an O vacancy near the interface of amorphous SiO2 on amorphous InGaZnO4, 0.7 Å into the amorphous InGaZnO4 from interface 2, at a site bonded to 1 In + 1 Si + 1 Zn by HSE06 (remark: one site in one model; one charge is only metastable; the glass itself may hold the carrier; this method missed its lab check; includes rebonding) -> vertical level above valence band of amorphous InGaZnO4 (charge 0 to +1) 0.95 eV, relaxation energy after the vertical transition (charge 0 to +1) 2.01 eV, mass-weighted displacement ΔQ between the charge states (+1/0) 12.6 amu^½ Å
O vacancy near the amorphous Al2O3/amorphous InGaZnO4 interface, within a-Al2O3, 5.1 Å beyond interface 1, first shell of 4 Al by HSE06 (remark: one site in one model; one charge is only metastable; a nearby site is lower; a lower state of another sort isn't counted; a lower structure may be missing; this method missed its lab check; includes rebonding) -> vertical level above valence band of amorphous InGaZnO4 (charge +1 to +2) 1.21 eV, relaxation energy after the vertical transition (charge +1 to +2) 2.39 eV, mass-weighted displacement ΔQ between the charge states (+2/+1) 7.1 amu^½ Å
O vacancy near the amorphous HfO2/amorphous InGaZnO4 interface, 0.0 Å from interface 1 in a-HfO2, coordinated by 2 Hf, 1 In and 1 Zn by HSE06 (remark: one site in one model; one charge is only metastable; includes a wider rearrangement of the stack; not converged with the cell's size; a lower structure may be missing; this method missed its lab check; includes rebonding) -> vertical level above valence band of amorphous InGaZnO4 (charge +1 to +2) 1.85 eV, relaxation energy after the vertical transition (charge +1 to +2) 2.28 eV, mass-weighted displacement ΔQ between the charge states (+2/+1) 17.6 amu^½ Å